Computed values

ordered CrIn0.5Ga0.5O3 (Pm) was studied in DFT-HSE06, where its formation energy from the elements equals -1.94 eV atom⁻¹. Within DFT-r2SCAN, HfTiPd (P4/nmm) (on the lattice of HfTiCu) is found to have a mean nearest-neighbour distance of 2.743 Å and a mean distance d_avg of the 13 nearest atoms from the Pd site of 2.903 Å. Within DD-r2SCANH, Ga5P4Sb (Imm2) (-0.5% biaxial strain in the (100) plane) is found to have a calculated band gap E_g of 1.48 eV. M'-gadolinium tantalate (+2% biaxial strain in the (001) plane, other dimensions held) was studied in PET-OMat-S (machine-learned potential) (remark: without LO-TO splitting), where its ω_max(Γ) equals 757 cm-1.